DFT results

The reaction [I]* + Hf(NMe2)4 → NMe2* + [I]Hf(NMe2)3 (Hf(NMe2)4 = tetrakis(dimethylamido)hafnium) at a full inhibitor layer of iodoethane (bound by EtI → C2H5* + I*; 2.7 per nm²), less one molecule per cell, on bare copper(111) (surface cell area 1.48 nm²) was studied in r2SCAN+rVV10, where its Hf–I distance between the reacting atoms in the transition state equals 2.91 angstrom, its Hf–N distance between the reacting atoms in the transition state equals 3.60 angstrom and its N–Cu distance between the reacting atoms in the transition state equals 1.93 angstrom.